{"compound": "GeSi64", "space_group": "P-43m", "method": "r2SCAN", "K0 [GPa]": 95}
{"compound": "UNF3", "space_group": "#167", "method": "r²SCAN+rVV10", "K0 [GPa]": 96}
{"compound": "Cu28SiO4", "space_group": "P-43m", "method": "r2SCAN", "K0 [GPa]": 144}
{"compound": "TlAgMgCdSe4", "space_group": "Pc", "method": "r2SCAN", "K0 [GPa]": 48}
{"compound": "Ti4CuAu3", "space_group": "#59", "method": "r2SCAN", "K0 [GPa]": 144}
{"compound": "CaHg2In", "space_group": "#225", "method": "r²SCAN+rVV10", "K0 [GPa]": 50}
{"compound": "MgMo3S4", "space_group": "P-1", "method": "r²SCAN+rVV10", "K0 [GPa]": 73}
{"compound": "K2MgSiS4", "space_group": "#125", "method": "r²SCAN+rVV10", "K0 [GPa]": 32}